fragmentation of surface-bound CNH into surface-bound NH and a carbon adatom on the silicon-terminated (021) face of C49 TiSi2 (axes chosen so that a < c < b) by harmonic transition-state theory on RPBE//rev-vdW-DF2 => log10 of the rate constant of the forward reaction in s⁻¹ at 200 °C 5.5, log10 of the rate constant of the forward reaction in s⁻¹ at 300 °C 6.9, log10 of the rate constant of the forward reaction in s⁻¹ at 400 °C 7.8, log10 of the reverse reaction rate per site in s⁻¹ at unit coverages and 300 °C -4.1
gaseous Zr(CF3)(OMe)3, name: trimethoxo(trifluoromethyl)zirconium by ωB97M-V//ωB97X-D3(BJ) => positive-ion energy change on relaxing from the neutral's geometry (ion undergoes rearrangement) -1.27 eV
m-HfO2, H_i–O_i complex, charge +1, on the O site with 3 Hf at 2.04 to 2.14 Å, atom: Hf with 8 O at 2.05 to 2.30 Å, 2.1 Å from the defect by r²SCAN ΔSCF (remark: such values missed their lab check, which had only other elements; the frozen core may make Hf's shifts 10 to 20% too large) => ΔBE(Hf 4f) vs. defect-free bulk 0.43 eV, initial-state contribution to the Hf 4f core-level shift relative to the perfect crystal 0.46 eV, final-state contribution to the Hf 4f core-level shift relative to the perfect crystal -0.03 eV
amorphous phase of In-Ga-Zn-O with 1:1:2 cation stoichiometry, H atom (neighbours Zn at 2.20 Å (which has 4 O), In at 2.25 Å (5 O); nearest O at 1.83 and 2.63 Å; H at 0.787 Å) at an O vacancy holding two H (charge +1; as H2; the missing O was bonded to 2 In and 2 Zn; nearest metals In at 2.1 Å, Zn at 2.3 Å, In at 2.6 Å, Zn at 3.0 Å and Ga at 3.4 Å) by HSE06 on r²SCAN geometries (remark: not checked against measurements; a learned potential made the glass; it may ionize in a larger cell; this form is never the stable one in HSE06) => A_iso(¹H) 133 MHz, smallest-magnitude principal value of the ¹H hyperfine tensor 131 MHz, principal hyperfine parameter A_ii of ¹H (second largest in magnitude) 133 MHz, A_max(¹H) (hyperfine principal value of largest magnitude) 135 MHz